| Compound | Space group | Method | ΔHf [eV atom⁻¹] | measured |
|---|---|---|---|---|
| Sb₄GaP₄As | Imm2, No. 44 | r²SCAN | 0.25 | - |
| MgH4O2Cl2 | C2/m | r²SCAN | -1.47 | formation enthalpy -1279.1 kJ/mol, or -1.473 eV/atom (298 K) |
| Lu3ScS8 | P1 | r²SCAN | -1.90 | - |
| ZnSiPAs | I212121 | HSE | -0.33 | - |